DFT results

| crystal | space group | system | functional | remark | E_form [eV] |
|---|---|---|---|---|---|
| AgAsS | No. 62 | neutral S vacancy, 48-site supercell, all Δμ = 0 relative to the elemental phases | r²SCAN+D3(BJ) | - | 1.03 |
| Cr2Ni13 | No. 2 | neutral Ni vacancy (site 7 of 7), 30-atom supercell, Ni-rich conditions | GGA-PBEsol | doubtful: the cells may be in different spin or electronic states, so their differences needn't come from the stated change | 1.74 |
| CaPd2Sn | No. 194 | neutral Ca vacancy, 32-site supercell, all Δμ = 0 relative to the elemental phases | rev-vdW-DF2 | doubtful: it includes the strain energy of another functional's geometry | 3.21 |
| RhZn7 | No. 225 | neutral Rh antisite on the Zn site (next to 12 Zn), 32-atom supercell, Rh-rich conditions | LDA | doubtful: it includes the strain energy of another functional's geometry | -1.25 |
| ordered Mg0.5Zn0.5Ga2O4 | No. 12 | neutral O vacancy (next to 3 Ga and 1 Zn), 28-site supercell, all Δμ = 0 relative to the elemental phases | HSE | doubtful: it includes the strain energy of another functional's geometry | 4.87 |
| CaAlB3O7 | No. 67 | neutral O vacancy (site 2 of 3), 48-site supercell, all Δμ = 0 relative to the elemental phases | GGA-PBEsol | - | 6.53 |
| RuTlOCl4 | - | neutral Tl vacancy in a sheet, 28-site supercell, all Δμ = 0 relative to the elemental phases | HSE | doubtful: it includes the strain energy of another functional's geometry | 2.14 |
| Cd2Hg2ZnS5 | Cm | neutral Cd-on-Hg antisite (site 1 of 2), 50-atom cell, from the pure elements | r²SCAN+SOC | doubtful: it includes the strain energy of another functional's geometry | -1.14 |
| Cs2MnSe2 | No. 72 | neutral interstitial F, 30-site supercell, all Δμ = 0 relative to the elemental phases | r²SCAN | not the ground state | -2.85 |
| Sc2Co3Si | No. 194 | neutral Sc vacancy, 36-site supercell, all Δμ = 0 relative to the elemental phases | r²SCAN | - | 2.88 |
| Sc2In2GaN5 | R-3m | neutral In-on-Sc antisite, 30-atom cell, from the pure elements | PET-OMAD-S (machine-learned potential) | - | 4.74 |
| ordered Hg0.375Zn0.625S0.125Se0.875 | No. 6 | neutral interstitial Li, 32-site supercell, all Δμ = 0 relative to the elemental phases | r²SCAN | - | -0.29 |